With optB88-vdW//rev-vdW-DF2, we obtain for HCO adsorbed on Mo(110) precovered with 1.7 (CH3)3CN per nm² (1.75 nm² cell) (remark: the same calculation in rev-vdW-DF2 missed its lab check on clean surfaces; the clean surface's cell may differ in width) a coverage-induced change in adsorption energy from the clean surface (positive if weaker) of -0.08 eV. Calculations on NH2 adsorbed on Ru(0001) precovered with 1.3 (EtCp) per nm² (1.59 nm² cell) with r2SCAN+rVV10//rev-vdW-DF2 (remark: the same calculation in rev-vdW-DF2 missed its lab check on clean surfaces; the clean surface's cell may differ in width) yield a coverage-induced change in adsorption energy from the clean surface (positive if weaker) of 0.17 eV.